DFT results

crystal, theory, remark, log10 of the desorption rate constant in s⁻¹ at 200 °C, log10 of the desorption rate constant in s⁻¹ at 300 °C, log10 of the desorption rate constant in s⁻¹ at 400 °C
CH3CH2I(ads) on Mo(110), detailed balance with unit sticking on optB88-vdW//rev-vdW-DF2, the same calculation in rev-vdW-DF2 missed its lab check on binding energies, 1.6, 4.1, 5.8